Computed values

* Sr2CaPdAl3Ge2 (Amm2, orthorhombic): MACE-MPA-0 (machine-learned potential) isotropic shear modulus μ (Hill approximation) 28.33 GPa, E_VRH 71.65 GPa, maximum zone-centre phonon frequency ω_max of the modelled cell 248.8 1/cm, ΔE_mix vs. P-62m Ca3PdAl3Ge2 and P-62m Sr3PdAl3Ge2 4.223 meV per atom, polycrystalline Poisson's ratio ν (Hill average) 0.265, polycrystalline longitudinal sound velocity 4.460 km s⁻¹